Calculated properties

monoclinic ZrO₂ in P2₁/c, P at an interstitial site
functional: G₀W₀@r²SCAN + r²SCAN relaxation energies
remark: a lower state may be missing; the host's gap may be too narrow; not converged with the cell's size; not checked against measurements
transition level above valence band (+3/+1): 3.19 eV
transition level above valence band (-1/-3): 4.43 eV

polar orthorhombic HfO₂ in Pca2₁, Al atom occupying a Hf lattice site, charge +1, spin 1, about C1 symmetry, nucleus: O with 1 Al at 1.94 Å and 3 Hf at 2.14 to 2.39 Å, 2.68 Å from the atom with the most spin
functional: HSE
remark: a lower, rearranged state exists; the electron may be partly the host's own
isotropic ¹⁷O hyperfine coupling a: -2.35 MHz
axial ¹⁷O hyperfine coupling b (A∥ = a + 2b): -3.37 MHz
net spin on the atom (in its Voronoi cell): 0.037 electrons
net s spin on the atom (in its PAW sphere): 0.001 electrons
net p spin on the atom (in its PAW sphere): 0.034 electrons

amorphous SiO₂ with 4.1 OH per 100 Å² of surface, reaction O-[C3H9Si]* + MoO2Cl2 → O-MoOCl2(O[C3H9Si])* at a full inhibitor layer of hexamethyldisilazane (bound by SiMe3(NHSiMe3) + H* → SiC3H9* + SiC3H11N; 2.8 per nm²), simulation cell cross-section 1.45 nm²
functional: r²SCAN+rVV10
remark: one patch of a glass that a learned potential made; the slab has a lower form
reacting Si-O distance at the transition state (shorter of two): 1.91 Å
reacting Si-O distance at the transition state (longer of two): 2.13 Å
reacting Mo-O distance at the transition state: 2.15 Å

the reaction Co(PF3)2* → Co(PF3)* + PF3* on Co(0001)
functional: harmonic transition-state theory on rev-vdW-DF2
remark: this method missed its lab check on barriers; a bond is so stretched that an adsorbate may be little more than its pieces; a ligand is bound by another atom than usual; the saddle is mainly another motion than the bond's breaking; further bonds break past the saddle
log10 of the forward rate constant in s⁻¹ (200 °C): 10.9
log10 of the forward rate constant in s⁻¹ (300 °C): 11.2
log10 of the forward rate constant in s⁻¹ (400 °C): 11.4
log10 of the backward rate constant in s⁻¹ (300 °C, per site at unit coverages): 10.0

B3 AlSb, N at an interstitial site
functional: HSE
distance from the N atom to its nearest neighbour, Al (charge +1): 1.82 Å
distance from the N atom to its nearest neighbour, Al (charge 0): 1.80 Å
distance from the N atom to its nearest neighbour, Al (charge -1): 1.78 Å
distance from the N atom to its nearest neighbour, Al (charge -3): 1.91 Å

bare β-Si3N4(0001), N atom (bonded to 2 C and Hf, and to Si of the surface; one of 3 alike) of intact adsorbed Hf(NMe2)4, coverage 0.67 per nm²
functional: r²SCAN ΔSCF on r²SCAN+rVV10 geometries
remark: not checked against measurements; the surface is metastable, as it has a lower form; partly dissociated, with a bond stretched by over 18%
core-level N 1s binding-energy shift (relative to N bonded to 2 C and Hf in gaseous Hf(NMe2)4): 1.69 eV
initial-state part of the N 1s shift (relative to N bonded to 2 C and Hf in gaseous Hf(NMe2)4): 2.72 eV
final-state (screening) part of the N 1s shift (relative to N bonded to 2 C and Hf in gaseous Hf(NMe2)4): -1.03 eV

polar orthorhombic (Pca21) HfO2 with Al on 6.25% of the cation sites and compensating vacancies on 1.56% of the O sites, clamped to the polar phase's (111) plane at +1% biaxial strain, in its own lowest orientation, one quasi-random Hf30Al2O63 cell
functional: r²SCAN
remark: not checked against measurements
energy relative to the polar Pca21 film: 0.0 meV per formula unit

first transition state in the aqueous cleavage of the Si-N bond of Si(NH2)3-NHSiF3 (a cluster model of silicon nitride) by acid hydrolysis with H3O⁺, 3 further explicit waters, etchant at 1 mol/L, associative path; at this point: Si-O forms
functional: B3LYP-D4/C-PCM
remark: the vibrations don't confirm a saddle
Si-N distance (bond to the leaving group): 1.714 Å
Si-O distance (forming bond): 2.714 Å
angle between the forming bond and the bond to the leaving group: 80 degrees

ruthenium interstitial in amorphous Nb₂O₅, charge q = +2, E_F − E_VBM = E_g/2, mean of the per-cell minimum-energy sites
functional: PBEsol on r²SCAN geometries
remark: not checked against measurements; a learned potential made the glass; the glass settled further in some cells
solution energy (against bulk Ru): 0.17 eV
solution energy (against a free Ru atom): -7.59 eV

Mo₃Si(110) slab with one Cl atom substituted at the Mo site 4.1 Å below its Si-terminated surface
functional: rev-vdW-DF2
height of Cl above the clean surface's top atoms: -4.26 Å
displacement of Cl from the lattice site: 0.71 Å
distance from Cl to the nearest Mo: 2.37 Å
distance from Cl to the nearest Si: 2.55 Å
Bader charge of Cl: -0.76 e
largest displacement of a host atom: 0.38 Å

polar orthorhombic (Pca21) HfO2 with Sc on 9.38% of the cation sites and P on 9.38% of the cation sites, stress-free, one quasi-random Hf26Sc3P3O64 cell, single domain, axis 1 the long one and 3 along the polarization as counted from fluorite
functional: HSE
remark: not checked against measurements
piezoelectric constant d31: -7.0 pm/V
piezoelectric constant d32: -2.2 pm/V
piezoelectric constant d15: -4.3 pm/V
piezoelectric constant d24: 8.0 pm/V

process NS(g) + e⁻ → N(g) + S⁺(g) + 2e⁻
functional: PBE0-D3(BJ)//ωB97X-D3(BJ)
remark: not checked against measurements
thermochemical threshold energy at 0 K: 15.20 eV